Simulation summary

hybrid DFT (HSE06) run on ZnCd2S2Se in Imm2 finished: theoretical Eg^dir = 2.022 eV